DFT results

| compound | symmetry | case | theory | remark | result | experimental value |
|---|---|---|---|---|---|---|
| tetragonal MnPd | P4/mmm, tetragonal | under 12 GPa pressure | WC | not the ground state | mean carrier speed at the Fermi energy 5.584 10⁵ m/s; spin polarization near EF -43.39 %; maximum local spin moment 3.767 μ_B | MnPd (CuAuI type, P4/mmm) at ambient pressure: ordered moment 4.4 μB (for Mn, 298 K, neutron diffraction) |
| monoclinic ordered Ag2GeS2Te0.5Se0.5 | Cm, monoclinic | (001) in-plane biaxial strain of +2% | CAM-B3LYP | - | calculated minimum direct energy gap 4.118 eV | - |